| crystal | space group | system | functional | surface energy per unit area [J m⁻²] |
|---|---|---|---|---|
| K2Te3 | Pnma | (210) surface | r2SCAN+rVV10 | 0.27 |
| RbFeF$_4$ | P4/mmm, #123 | (001) facet | r2SCAN+U | 0.18 |